Computed values

PBEsol+SOC run on Co3Ni(100) slab (space group No. 59), 4.0 Å thick film finished: calculated band gap = 0.0 eV
hybrid DFT (HSE06) run on MgHg4STe4(010) slab (space group No. 44), 9.1 Å thick film finished: calculated band gap = 1.5 eV
GW (G0W0@r²SCAN) run on Sr6Se2TeS3 (space group No. 8) finished: calculated band gap = 3.4 eV
hybrid DFT (HSE06) run on ZnInNO (space group Pca21), (100) surface, 14.7 Å film finished: calculated band gap = 1.4 eV